Compound & Case & Method & Remark & Result \\
\hline
bare W(110) surface & reaction C8H17S* → C8H17* + S* at a full inhibitor layer of 1-octanethiol (bound by OctSH → C8H17S* + ½ H2; 6.1 per nm²), 1.48 nm² cell & transition-state theory on optB88-vdW//r2SCAN+rVV10 & r2SCAN+rVV10 missed its lab check on layers' densities and losses; the product can fall back, so it assumes a further step that takes 1 s; the products may lie far above their lowest places; with estimated vibrations & log10(net TOF / s⁻¹) at 150 °C, without competing reactions -2.4; log10(net TOF / s⁻¹) at 250 °C, without competing reactions -2.0; log10(net TOF / s⁻¹) at 350 °C, without competing reactions -1.7; log10(net TOF / s⁻¹) at 450 °C, without competing reactions -1.6 \\
amorphous SiO2 with 4.1 OH per nm² & reaction O-H* + Ru(tmm)(CO)3 → O-Ru(CO)3(tmm·H)* (Ru(tmm)(CO)3 = tricarbonyl(trimethylenemethane)ruthenium) at a full inhibitor layer of phenylphosphonic acid (bound by PhPO3H2 + OH* → PC6H6O3* + H2O; 3.4 per nm²), less one molecule per cell,, 1.45 nm² cell, gas at 10 Pa & transition-state theory on r2SCAN+rVV10 & not checked against measurements; one patch of a glass that a learned potential made; the product can fall back, so it assumes a further step that takes 1 s; the slab has a lower form; with estimated vibrations & log10(net TOF / s⁻¹) at 150 °C, without competing reactions -15.2; log10(net TOF / s⁻¹) at 250 °C, without competing reactions -15.0; log10(net TOF / s⁻¹) at 350 °C, without competing reactions -14.9 \\
amorphous HfO₂ with 6.7 OH per 100 Å² of surface & reaction Si3H8 → SiH2(SiH3)* + SiH3*, 1.19 nm² cell, gas at 10 Pa & transition-state theory on rev-vdW-DF2//r2SCAN+rVV10 & this method missed its lab check on sticking probabilities; a higher saddle may lie on the way; a lower path may exist; one patch of a glass that a learned potential made; other bonds change too; the product can fall back, so it assumes a further step that takes 1 s; with estimated vibrations & log10(net TOF / s⁻¹) at 150 °C, without competing reactions -10.9; log10(net TOF / s⁻¹) at 250 °C, without competing reactions -11.7; log10(net TOF / s⁻¹) at 350 °C, without competing reactions -12.2; log10(net TOF / s⁻¹) at 450 °C, without competing reactions -12.6 \\
bare Cu(111) & reaction [C3H3N2]* + Ru(tmm)(CO)3 → [C3H3N2]Ru(tmm)(CO)2* + CO (Ru(tmm)(CO)3 = tricarbonyl(trimethylenemethane)ruthenium) at a full inhibitor layer of imidazole (bound by imidazole → C3H3N2* + ½ H2; 6.1 per nm²), 1.48 nm² cell, gas at 10 Pa & transition-state theory on rev-vdW-DF2//r2SCAN+rVV10 & not checked against measurements; from a constrained structure, not a true saddle; the final products' energy is unknown; with estimated vibrations & log10(net TOF / s⁻¹) at 150 °C, without competing reactions -34.2; log10(net TOF / s⁻¹) at 250 °C, without competing reactions -27.9; log10(net TOF / s⁻¹) at 350 °C, without competing reactions -23.6 \\
clean TiN(100) & reaction C5H9O2* + H2 → tBuCOOH + H* at a full inhibitor layer of pivalic acid (bound by tBuCOOH → C5H9O2* + ½ H2; 3.9 per nm²), 1.78 nm² cell, gas at 10 Pa & transition-state theory on rev-vdW-DF2//r2SCAN+rVV10 & r2SCAN+rVV10 missed its lab check on layers' densities and losses; a higher saddle may lie on the way; the loss may only thin the layer; the reference surface relaxed to a lower form & log10(net TOF / s⁻¹) at 150 °C, without competing reactions -18.9; log10(net TOF / s⁻¹) at 250 °C, without competing reactions -14.8; log10(net TOF / s⁻¹) at 350 °C, without competing reactions -12.0; log10(net TOF / s⁻¹) at 450 °C, without competing reactions -9.9 \\
bare Ru(101̄0) surface & reaction Ru(EtCp)2 → C14H17Ru* + H* (by C-H scission; Ru(EtCp)2 = bis(ethylcyclopentadienyl)ruthenium) at a full inhibitor layer of (dimethylamino)trimethylsilane (bound by SiMe3(NMe2) → SiC5H14N* + ½ H2; 2.2 per nm²), less one molecule per cell,, 0.92 nm² cell, gas at 10 Pa & transition-state theory on rev-vdW-DF2//r2SCAN+rVV10 & not checked against measurements; assumes that the H is carried off; crowded by its periodic images; its electronic state is in doubt; r2SCAN+rVV10's magnetism here may be an artefact; with estimated vibrations & log10(net TOF / s⁻¹) at 150 °C, without competing reactions 4.2; log10(net TOF / s⁻¹) at 250 °C, without competing reactions 4.1; log10(net TOF / s⁻¹) at 350 °C, without competing reactions 3.9 \\
Mo(110), with half a layer of O in threefold hollows (2×1) & reaction Ru(dmbd)(CO)3 → C9H9O3Ru* + H* (by C-H scission, on the surface's metal atoms; Ru(dmbd)(CO)3 = tricarbonyl(2,3-dimethylbutadiene)ruthenium), 1.12 nm² cell, gas at 10 Pa & transition-state theory on r2SCAN+rVV10 & this method missed its lab check on sticking probabilities; assumes that the H is carried off; includes a rearrangement of the surface & log10(net TOF / s⁻¹) at 150 °C, without competing reactions -6.4; log10(net TOF / s⁻¹) at 250 °C, without competing reactions -2.6; log10(net TOF / s⁻¹) at 350 °C, without competing reactions 0.0; log10(net TOF / s⁻¹) at 450 °C, without competing reactions 1.0 \\